Calculated properties

MnPb2 [I4/mcm]; LDA (remark: not the ground state); longitudinal speed of sound in a polycrystal 2.713 km/s; transverse speed of sound in a polycrystal 1.523 km/s; elastic Debye temperature 181.3 K
MgIrZn2 [P4/mmm]; SevenNet-0 (machine-learned potential); elastic constant C44 23.83 GPa; Poisson's ratio (Hill average) 0.427; longitudinal speed of sound in a polycrystal 3.994 km/s; transverse speed of sound in a polycrystal 1.427 km/s; elastic Debye temperature 196.6 K
ScSb3Se2Te4 [Pm]; rVV10; bulk modulus 31 GPa
VPtGe [P21/m], +4.5% biaxial strain in the (100) plane, other dimensions held; rVV10; calculated band gap 0.00 eV
Mg2NiO3 [Immm]; r²SCAN+SOC; net moment 0.00 μB per atom
HfTiSi2O8 [I-4m2]; r²SCAN0+SOC; calculated smallest direct gap 5.554 eV
YSc2Al2N5 [Cm]; PBEsol; volume 10.8 Å³ per atom
Mg3Hg2O5 [Immm]; PBEsol; lowest optical phonon at the zone centre (negative if imaginary) 41.83 cm⁻¹